Simulation summary

We ran ωB97M-V/SMD//B3LYP-D4 on aqueous-phase Si–Cl bond cleavage by H2O in a SiH(SiH$_{3}$)$_{2}$–Cl cluster representing silicon after halogen etching (associative mechanism, in pure water, 3 extra water molecules treated explicitly) (remark: this method missed its lab check; no saddle was found, so a constrained structure stands in for it) and found that its electronic energy of transition state 1 (silicon–oxygen bond formation) referenced to the infinitely separated reactants is -15.6 kJ mol⁻¹. When the aqueous cleavage of the Ge-F bond of [GeF4-F]⁻ by acid hydrolysis with H3O⁺ (3 further explicit waters, etchant at 1 mol/L, associative path) is calculated with ωB97M-V/SMD//B3LYP-D4 (remark: this method missed its lab check; a structure keeps a stray imaginary mode), the electronic energy of transition state 1 (germanium–oxygen bond formation) referenced to the infinitely separated reactants is -30.0 kJ mol⁻¹. When the Si–Cl cleavage reaction of SiH$_{3}$-Cl with HF$_{2}$⁻ in water (3 extra explicit H2O, [etchant] = 1 M, associative pathway) is calculated with ωB97M-V/SMD//B3LYP-D4 (remark: this method missed its lab check; no saddle was found, so a constrained structure stands in for it), the electronic energy of transition state 1 (silicon–fluorine bond formation) referenced to the infinitely separated reactants is -17.5 kJ mol⁻¹ and the electronic energy of TS2 (Si-Cl bond cleavage) relative to the separated reactants is -51.0 kJ mol⁻¹. We ran ωB97M-V/SMD//B3LYP-D4 on wet-chemical oxidation by aqueous HO$_{2}$⁻ of the Ge-H bond in GeF$_{3}$-H (stepwise oxidation mechanism, 3 additional explicit waters, etchant concentration 1 mol/L) (remark: this method missed its lab check; no saddle was found, so a constrained structure stands in for it) and found that its electronic energy of transition state 1 (germanium–oxygen bond formation) referenced to the infinitely separated reactants is -12.3 kJ mol⁻¹. When the SiF$_{3}$-OB(OH)$_{2}$ + F⁻ reaction in water (Si-O cleavage, borosilicate glass cluster model) (3 extra explicit H2O, [etchant] = 1 M, associative pathway) is calculated with ωB97M-V/SMD//B3LYP-D4 (remark: this method missed its lab check; no saddle was found, so a constrained structure stands in for it), the electronic energy of transition state 1 (silicon–fluorine bond formation) referenced to the infinitely separated reactants is -44.2 kJ mol⁻¹. We ran ωB97M-V/SMD//B3LYP-D4 on the oxidation of the In–P bond in the InP cluster model InCl$_{2}$(H$_{2}$O)-PH$_{2}$ by Br$_{2}$ in aqueous solution (stepwise oxidation mechanism, 3 additional explicit waters, etchant concentration 1 mol/L) (remark: this method missed its lab check; no saddle was found, so a constrained structure stands in for it; includes the metal's uptake of water; the metal may hold too few waters) and found that its electronic energy of the first transition state relative to the separated reactants (P-Br forms and Br-Br breaks) is -43.8 kJ/mol. When hydrolytic cleavage of the germanium–silicon bond of the SiGe model compound GeH(SiH$_{3}$)F-SiH$_{3}$ by H2O in an aqueous medium (associative mechanism, in pure water, 3 extra water molecules treated explicitly) is calculated with ωB97M-V/SMD//B3LYP-D4 (remark: this method missed its lab check; no saddle was found, so a constrained structure stands in for it), the electronic energy of transition state 1 (germanium–oxygen bond formation) referenced to the infinitely separated reactants is -20.3 kJ mol⁻¹. We ran ωB97M-V/SMD//B3LYP-D4 on the aqueous cleavage of the Ge-O bond of GeH(GeH3)2-OH (a cluster model of germanium) by HF with H3O⁺ (explicit solvation by 3 extra waters, 1 molar etchant in preassociated form, associative channel) (remark: this method missed its lab check; a structure keeps a stray imaginary mode) and found that its electronic energy of TS1 (Ge–F bond formation and H transfer) relative to the separated reactants is -47.2 kJ mol⁻¹. When the aqueous cleavage of the Si-Si bond of SiF3-SiH3 (a cluster model of silicon) by F⁻ (3 further explicit waters, etchant at 1 mol/L, associative path) is calculated with ωB97M-V/SMD//B3LYP-D4 (remark: this method missed its lab check; no saddle was found, so a constrained structure stands in for it), the electronic energy of transition state 1 (silicon–fluorine bond formation) referenced to the infinitely separated reactants is -25.8 kJ mol⁻¹. We ran ωB97M-V/SMD//B3LYP-D4 on the breaking of the germanium-germanium bond in Ge(GeH$_{3}$)$_{3}$-GeH$_{3}$ (a molecular model of germanium) by the HF$_{2}$⁻ ion in water (3 additional explicit water molecules, 1 M etchant, direct pathway without adduct formation) (remark: this method missed its lab check; no saddle was found, so a constrained structure stands in for it) and found that its electronic energy of the first transition state relative to the separated reactants (Ge-F forms and Ge-Ge breaks) is 115.1 kJ/mol. When the Si–Br cleavage reaction of SiH$_{3}$-Br with HF$_{2}$⁻ in water (3 extra explicit H2O, [etchant] = 1 M, associative pathway) is calculated with ωB97M-V/SMD//B3LYP-D4 (remark: this method missed its lab check; no saddle was found, so a constrained structure stands in for it), the electronic energy of transition state 1 (silicon–fluorine bond formation) referenced to the infinitely separated reactants is -17.6 kJ mol⁻¹ and the electronic energy of TS2 (Si-Br bond cleavage) relative to the separated reactants is -62.3 kJ mol⁻¹. We ran ωB97M-V/SMD//B3LYP-D4 on the aqueous cleavage of the Ge-O bond of GeCl3-OGeH3 (a cluster model of GeO2) by HF2⁻ (3 further explicit waters, etchant at 1 mol/L, associative path) (remark: this method missed its lab check; no saddle was found, so a constrained structure stands in for it) and found that its electronic energy of transition state 1 (germanium–fluorine bond formation) referenced to the infinitely separated reactants is -17.0 kJ mol⁻¹.